Computed values

| Compound | System | Functional | Remark | Bader charge of the reacting Pt atom at the transition state [e] | Bader charge of the reacting C atom at the transition state [e] | Bader charge of the reacting H atom at the transition state [e] |
|---|---|---|---|---|---|---|
| bare Pt(111) surface | reaction Me* → CH2* + H* (ligand's decomposition on a metal; following CH4 → Me* + H), cell cross-section 1.07 nm² parallel to the surface | r²SCAN+rVV10 | its electronic state is in doubt | 0.07 | -0.18 | 0.07 |